Computed values

We ran rev-vdW-DF2 on the band of the symmetric N-H stretch of weakly hydrogen-bonded NH2 bonded to Si (one mode per cell) at the reacting site before the step N-H* + B2H6 → N-B2H5* + H2 on NH$_{2}$/NH-terminated β-Si$_{3}$N$_{4}$(0001) (6.0 NH$_{2}$ nm⁻², 6.0 NH nm⁻²) (1.5 nm² cell) and found that its mean length of the stretching bonds is 1.021 Å. When a barium atom occupying a hafnium lattice site in tetragonal HfO$_{2}$ (P4$_{2}$/nmc) (in the growth that favours it most, with chemical potentials relative to the elements of -5.89 eV for Ba and -9.07 eV for Hf) is calculated with r2SCAN with HSE06 band edges (remark: not checked against measurements), the formation energy with Fermi level at valence band top (charge 0) is 4.97 eV, the formation energy with Fermi level at valence band top (charge -1) is 6.86 eV, the formation energy with Fermi level at valence band top (charge -2) is 8.29 eV, the formation energy with Fermi level at valence band top (charge -3) is 14.08 eV and the formation energy with Fermi level in mid gap is 1.92 eV. We ran optB88-vdW//rev-vdW-DF2 on CH$_{3}$CHI on Ru(0001) with 1.3 DMBD nm⁻² preadsorbed (1.59 nm² cell, dmbd: 2,3-dimethylbutadiene) (remark: the same calculation in rev-vdW-DF2 missed its lab check on clean surfaces) and found that its formation energy (against CH4(g), HI(g) and H2(g)) is 2.05 eV. We ran LAK with a full core hole on r2SCAN geometries on an O atom (neighbours Ga at 1.92 Å (which has 5 O), Ga at 1.94 Å (5 O), Zn at 2.03 Å (4 O), In at 2.43 Å (6 O)) in amorphous In-Ga-Zn-O (In:Ga:Zn = 2:3:1) (defect-free, quenched sample 1, 1 eV broadening, energy scale calibrated to ZnO's measured peak) (remark: not checked against measurements; a learned potential made the glass) and found that its peak cross-section of the O K-edge absorption (1st of 4 peaks) is 1.18 Mb, its peak cross-section of the O K-edge absorption (2nd of 4 peaks) is 0.57 Mb, its peak cross-section of the O K-edge absorption (3rd of 4 peaks) is 0.60 Mb and its peak cross-section of the O K-edge absorption (4th of 4 peaks) is 0.49 Mb. When F on Te's site next to a vacancy of Cd in zinc-blende CdTe (F-43m) (charge -1, Cs symmetry, atom: the defect's F, with 2 Cd as neighbours) is calculated with r²SCAN, the single-atom (Einstein) wavenumber (stiffest axis, with all other atoms held) is 336 cm-1, the single-atom (Einstein) wavenumber (middle axis, with all other atoms held) is 164 cm-1 and the single-atom (Einstein) wavenumber (softest axis, with all other atoms held) is 116 cm-1. We ran rev-vdW-DF2 on an ordered monolayer of the carboxylic acid C9H18O2 (R-COOH → RCOO* + ½ H2, R = octyl) on bare CoSi2(111), ending in a Si-Co-Si trilayer (5.47 molecules per nm², 2 per cell) (remark: not checked against measurements; includes a rearrangement of the surface) and found that its reaction energy per molecule (from the uncoated surface and the gas, negative if favourable) is -1.03 eV and its reaction energy per area (from the uncoated surface and the gas, negative if favourable) is -5.6 eV/nm². When a surface Mg atom (bonded to 5 O, and to Al of the adsorbate; 0.1 Å below the adsorbate-free surface's top heavy atom; one of 2 alike) beside the adsorbed product of the step AlMe3 → AlMe2* + Me* on clean MgO(100) (coverage 0.71 per nm²) is calculated with HSE06 ΔSCF on r2SCAN+rVV10 geometries (remark: its lab check passed, but had no case like this; the product may have lower forms), the core-level Mg 2p3/2 binding-energy shift (relative to the substrate's own line) is 0.47 eV. When Fe on Ga's site next to P on N's site in wurtzite GaN (P63mc) (charge -1, spin 2, about Cs symmetry, nucleus: Ga with 3 N at 1.95 Å and 1 P at 2.20 Å, 3.75 Å from the atom with the most spin) is calculated with r2SCAN on HSE06 geometries (remark: the isotropic part lacks core polarization; in a test radical the isotropic part was over 25% off the all-electron value), the isotropic ⁶⁹Ga hyperfine coupling a is -15.0 MHz and the axial ⁶⁹Ga hyperfine coupling b (A∥ = a + 2b) is 0.29 MHz. When the reaction CHCHCCHO* + O* → CHCHCCO* + OH* on Ir(100) is calculated with r2SCAN+rVV10//rev-vdW-DF2 (remark: the same calculation in rev-vdW-DF2 missed its lab check), the activation barrier from the separately adsorbed reactants is 1.73 eV. When an In atom (bonded to 5 O at 2.08 to 2.15 Å) in amorphous In-Ga-Zn-O (In:Ga:Zn = 5:1:6) (defect-free, quenched sample 5) is calculated with HSE06 on r2SCAN geometries (remark: such values missed their lab check, which had only other elements; a learned potential made the glass), the quadrupole coupling C_Q of ¹¹⁵In is 257 MHz. When a Ti atom (bonded to 1 H at 1.76 Å and 6 N at 2.12 to 2.20 Å; bonded to the added H; 4.2 Å into the electrode from the electrode's outer plane against the amorphous HfO2) at interstitial H (3.2 Å into the electrode from the electrode's outer plane against the amorphous HfO2) in a stack of a-HfO$_{2}$/a-SiO$_{2}$ MIM structure (TiN(001) electrodes, added O dose of 1.7 × 10¹⁴ atoms/cm²) is calculated with LAK ΔSCF on r2SCAN geometries (remark: atoms' shifts narrowly missed their lab check; one small model of the interface; the stack has a lower, rebuilt form), the core-level Ti 2p binding-energy shift (relative to the same atom without the defect) is -0.03 eV. We ran r2SCAN with half a core hole on an O atom (neighbours In at 2.10 Å (which has 6 O), Ga at 2.13 Å (5 O), In at 2.17 Å (6 O), In at 2.18 Å (5 O)) in amorphous In-Ga-Zn-O (In:Ga:Zn = 3:2:1) (defect-free, quenched sample 3, 1 eV broadening, energy scale calibrated to ZnO's measured peak) (remark: not checked against measurements; a learned potential made the glass) and found that its peak cross-section of the O K-edge absorption (1st of 2 peaks) is 1.21 Mb and its peak cross-section of the O K-edge absorption (2nd of 2 peaks) is 1.13 Mb. We ran ωB97X-D3(BJ) on the product complex of the gas-phase ligand exchange Mo(CH3)3Cl2 + Al(CH3)3 → Mo(CH3)4Cl + Al(CH3)2Cl (doublet) and found that its entropy at 298 K and 1 bar relative to the separated reactants is -191.2 J/(mol K), its Cl-Al distance (additional bond between the two reactants) is 2.27 Å, its Cl-Al Mayer bond order (additional bond between the two reactants) is 0.63, its total Hirshfeld charge on the first reactant's atoms is 0.09 e and its net spin population on the first reactant's atoms is 0.98. When a tantalum atom occupying a gallium lattice site in zinc-blende GaAs (charge +1, 1 unpaired electron, no free-carrier scattering) is calculated with r2SCAN + T-matrix and Boltzmann transport (remark: this method missed its lab check on dopants that give free carriers; the defect's scattering is probably a little low; leaves out scattering by the defect's spin or reorientation; the force constants are rough; sensitive to a small gap between the defect's levels), the lattice thermal conductivity at 300 K (1e17 defects/cm³) is 42.4 W/(m K), the lattice thermal conductivity at 300 K (1e18 defects/cm³) is 41.2 W/(m K), the lattice thermal conductivity at 300 K (1e19 defects/cm³) is 34.7 W/(m K), the lattice thermal conductivity at 300 K (1e20 defects/cm³) is 19.6 W/(m K) and the lattice thermal conductivity at 300 K (1e21 defects/cm³) is 7.00 W/(m K). When interstitial Br in Ru2Al3 (I4/mmm) (under 1 bar each of HBr and H2, if no compound forms) is calculated with RPBE on rescaled r2SCAN geometries (remark: not checked against measurements; the small cell strains the interstitial, raising its energy), the log10 of the solubility in Br atoms per host atom (100 °C) is -96.6, the log10 of the solubility in Br atoms per host atom (400 °C) is -56.2 and the log10 of the solubility in Br atoms per host atom (800 °C) is -37.4. We ran r2SCAN ΔSCF on r2SCAN+rVV10 geometries on a C atom (bonded to 3 H and N; one of 4 alike) of intact adsorbed Mo(NtBu)2(NMe2)2 on bare Mo(110) (coverage 0.65 per nm²) (remark: its lab check passed, but had no case like this; at best metastable, as a reacted form is lower) and found that its core-level C 1s binding energy (from the Fermi level, calibrated to one measured line) is 285.46 eV. We ran r²SCAN on a Zn atom (bonded to 4 O; 3.46 Å from the defect) at an O vacancy (charge 0; the missing O was bonded to 2 In and 1 Ga; nearest metals In at 1.6 Å, Ga at 1.7 Å, In at 2.2 Å, In at 3.1 Å and Zn at 3.5 Å) in amorphous In-Ga-Zn-O (In:Ga:Zn = 3:1:1) (remark: such values missed their lab check; a learned potential made the glass) and found that its quadrupole coupling C_Q of ⁶⁷Zn is 22.8 MHz and its field-gradient asymmetry η is 0.62. We ran r²SCAN on the vacancy-oxygen pair ($\mathrm{V_{Ir}}$–$\mathrm{O_{i}}$) in hexagonal Al$_{3}$Ir (P6$_{3}$/mmc) (remark: the lattice has imaginary phonons in one or more functionals; a host atom left its site as it relaxed; may depend on the cell's size) and found that its relaxation volume (192-site supercell) is -3.5 Å³, its distance from the defect atom to the nearest Al atom is 1.86 Å and its distance from the O defect atom to the center of the vacant site is 2.20 Å. When (Mg, Mo)-codoped AlN in the rocksalt structure (6.25% and 2.08% of cation sites, respectively) (stress-free, one quasi-random Al44Mg3MoN48 cell) is calculated with r2SCAN+rVV10, the effective coordination number of N is 5.9 and the mean bond length of N is 2.027 Å. We ran detailed balance with unit sticking on optB88-vdW//rev-vdW-DF2 on CH3NH2 adsorbed on Al/Ru-terminated RuAl(110) (remark: the same calculation in rev-vdW-DF2 missed its lab check on binding energies) and found that its log10 of the desorption rate constant in s⁻¹ (200 °C) is 4.4, its log10 of the desorption rate constant in s⁻¹ (300 °C) is 6.4 and its log10 of the desorption rate constant in s⁻¹ (400 °C) is 7.9. When an N atom (in C6H18N3Zr; bonded to 2 C and Zr; one of 3 alike) of the adsorbed product of the step N-H* + Zr(NMe2)4 → N-Zr(NMe2)3* + HNMe2 on α-cristobalite SiO$_{2}$(101) surface with 4.9 NH$_{2}$ groups per nm² (coverage 0.61 per nm²) is calculated with r2SCAN+rVV10 (remark: one of several forms of this termination; the surface is metastable, as it has a lower form; the product may have lower forms), the shortest bond length N-C is 1.44 Å, the longest bond length N-C is 1.45 Å, the bond length N-Zr is 2.09 Å and the height above the adsorbate-free surface's top heavy atom is 2.1 Å. When gaseous SiF3(NHtBu) (name: (tert-butylamino)trifluorosilane) is calculated with binary-encounter-Bethe (BEB) theory on G0W0 levels//ωB97X-D3(BJ) (remark: not checked against measurements), the total electron-impact ionization cross section at 100 eV is 18.5 Å², the total electron-impact ionization cross section at 200 eV is 15.5 Å², the total electron-impact ionization cross section at 500 eV is 9.54 Å² and the total electron-impact ionization cross section at 1000 eV is 5.89 Å². We ran HSE on the carbon-carbon pair ($\mathrm{C_{N}}$–$\mathrm{C_{N}}$) in cubic BN (F$\bar{4}$3m) (charge +1, spin 1/2, about C2v symmetry, nucleus: B with 4 N at 1.54 to 1.56 Å, 3.83 Å from the atom with the most spin, mean of 2 alike) (remark: in a test radical the isotropic part was over 25% off the all-electron value) and found that its isotropic ¹¹B hyperfine coupling a is 1.89 MHz and its axial ¹¹B hyperfine coupling b (A∥ = a + 2b) is 2.08 MHz. When an interstitial carbon atom in trigonal Nb$_{2}$N (P$\bar{3}$1m) (most stable site, C takes a site of N and pushes that atom out, C next to 6 Nb, host N displaced off the lattice sites) is calculated with r²SCAN, the Bader charge of C is -1.88 e and the Bader volume of C is 10.8 Å³.